First-principles data

Compound & Symmetry & System & Method & Remark & Result \\
\hline
UPO & P4/nmm, tetragonal & - & PBEsol & doubtful & D(E) averaged from about 0.2 eV below to about 0.2 eV above EF 1.349 states/eV per atom; spin polarization near the Fermi level 70.79 %; maximum site-projected spin moment 1.577 Bohr magnetons \\
Y4HfZr3O14 & R-3m & -3% biaxial strain in the (0001) plane & PBEsol & - & cell volume per atom 12.4 Å³ per atom \\
Al₂SnI₆ & R3, rhombohedral & - & SCAN+rVV10 & - & average electron effective mass 1.38 mₑ \\
HfMnCoPt & Pmmm, orthorhombic & +1% (001) biaxial strain & PBEsol & - & unit cell dimension a 3.697 angstrom; length of lattice vector b 3.906 angstrom; lattice parameter c 4.000 angstrom; calculated density 14.01 g/cm3; mean nearest-neighbour (NN) spacing 2.689 angstrom; shortest Mn–X distance (X in the first shell) 2.689 angstrom \\